Within DD-r2SCANH, ScIn3Cr2O12 in Amm2 is found to have a calculated band gap E_g of 3.48 eV.